Calculated properties

Q: What does DD-r²SCAN give for a substitutional gold impurity at the silicon site (Au_Si) in 3C-carborundum (F-43m, #216) (net spin 2 μB at charge -1 and 1 μB at charge -2) (remark: the spin is unsure; such values missed their lab check)?
A: The PL band width W(0 K) for hole capture by the -2 state is 0.30 eV.

Task: estimate the DD-r²SCAN result for the complex formed by a vacant oxygen site and a substitutional nitrogen impurity at the oxygen site (Va_O–N_O) in m-hafnium dioxide (on the O site with 4 Hf neighbours at a mean 2.20 Å and the O site with 3 Hf neighbours at a mean 2.08 Å, net spin 0 μB at charge +1 and 1 μB at charge 0) (remark: the host also self-traps holes; such values missed their lab check).
Answer: PL band width W(0 K) for hole capture by the 0 state 0.51 eV